First-principles data

We ran DFT-r2SCAN on Na2Tl3Br5 [C2/m, #12] and found that its cell volume per atom is 33 Å^3/atom.
When AlB3N4 [P-4m2] (at 3 GPa) is calculated with DFT-r2SCAN, the cell volume per atom is 7 Å^3/atom.